Calculated properties

crystal; space group; method; average volume per atom [Å³ per atom]
trigonal Ca2CdZn3Se6; P3m1, trigonal; DFT (PBEsol); 26.9